Ca2ZnP2 (Cmc21) was studied in r2SCAN meta-GGA, where its net magnetic moment μ equals 0.0 μB per atom. YNbN2 (Pnma, no. 62) was studied in r2SCAN meta-GGA, where its net magnetic moment μ equals 0.0 μB per atom. Within HSE06+D3, Cd3BeTe4 (I-42m) is found to have a net magnetic moment μ of 0.0 μB per atom. Within r2SCAN meta-GGA, AuHf8Zr7O32 (P1) (remark: the magnetic order is undecided) is found to have a net magnetic moment μ of 0.0 μB per atom. Within r²SCAN+rVV10, RbCO2N4 (C2/c, no. 15) is found to have a net magnetic moment μ of 0.0 μB per atom. Within r2SCAN meta-GGA, TiMnIr2 (P4/mmm, no. 123) is found to have a net magnetic moment μ of 0.0 μB per atom. KSn(SO4)F (P-1) was studied in HSE06 hybrid DFT, where its net magnetic moment μ equals 0.0 μB per atom. Within r²SCAN+rVV10, Ag16Hg7MnSn8Se8S24 (Cm, no. 8) (remark: the magnetic order is undecided) is found to have a net magnetic moment μ of 0.1 μB per atom. MgHg2Se3 (Imm2, no. 44) was studied in HSE06 hybrid DFT, where its net magnetic moment μ equals 0.0 μB per atom. aragonite CaCO3 was studied in r²SCAN+rVV10, where its net magnetic moment μ equals 0.0 μB per atom. Mn5O8 (C2/m, no. 12) was studied in r²SCAN+U+rVV10, where its net magnetic moment μ equals 0.0 μB per atom. AgHg2AlTe4 (I-42m, no. 121) was studied in r2SCAN meta-GGA, where its net magnetic moment μ equals 0.0 μB per atom. Fe7GaAl4 (P-3m1, no. 164) was studied in r2SCAN meta-GGA, where its net magnetic moment μ equals 1.4 μB per atom. TiPd5Si (P4/mmm, no. 123) was studied in r2SCAN meta-GGA (remark: the magnetic order is undecided), where its net magnetic moment μ equals 0.0 μB per atom. CaPtZn2 (Pnma, no. 62) was studied in r2SCAN meta-GGA, where its net magnetic moment μ equals 0.0 μB per atom. Ga18O19(AsO4)5(NO3) (P1, no. 1) was studied in r²SCANh, where its net magnetic moment μ equals 0.0 μB per atom. Ti6Mn5Al (Immm, no. 71) was studied in r2SCAN meta-GGA, where its net magnetic moment μ equals 0.4 μB per atom. ScTi5N6 (C2/m) was studied in r²SCAN+rVV10, where its net magnetic moment μ equals 0.0 μB per atom. Within r2SCAN meta-GGA, Mg2Te3O8 (C2/c, no. 15) is found to have a net magnetic moment μ of 0.0 μB per atom. scheelite-type NaBiW2O8 (I-4, no. 82) was studied in HSE06+D3, where its net magnetic moment μ equals 0.0 μB per atom. Within r2SCAN meta-GGA, Li2BaMg(PO4)2 (P-3, no. 147) is found to have a net magnetic moment μ of 0.0 μB per atom. ThAg2 (P6/mmm, no. 191) was studied in r2SCAN meta-GGA, where its net magnetic moment μ equals 0.0 μB per atom. CoAuSn2 (P-3m1, no. 164) was studied in GGA-PBEsol, where its net magnetic moment μ equals 0.0 μB per atom. Within r2SCAN meta-GGA, Tc3Ni (P63/mmc, no. 194) is found to have a net magnetic moment μ of 0.0 μB per atom. Within r2SCAN meta-GGA, SmBi3O6 (R3, no. 146) (remark: 4f moments left out) is found to have a net magnetic moment μ of 0.0 μB per atom. AgCuCdSiS4 (I-4, no. 82) was studied in HSE06 hybrid DFT, where its net magnetic moment μ equals 0.0 μB per atom. KSn3Te4 (Cmmm, no. 65) was studied in GGA-PBEsol, where its net magnetic moment μ equals 0.0 μB per atom. Cu2MgGeSe4 (I-42m) was studied in HSE06 hybrid DFT, where its net magnetic moment μ equals 0.0 μB per atom. BiInO4 (P2/c, no. 13) was studied in r²SCANh, where its net magnetic moment μ equals 0.0 μB per atom. Within r2SCAN meta-GGA, CdInPS (R3m) is found to have a net magnetic moment μ of 0.0 μB per atom. KSn(C2O4)F (P21/c, no. 14) was studied in r²SCAN+rVV10, where its net magnetic moment μ equals 0.0 μB per atom. Au8Sn3 (R-3c, no. 167) was studied in r2SCAN meta-GGA, where its net magnetic moment μ equals 0.0 μB per atom.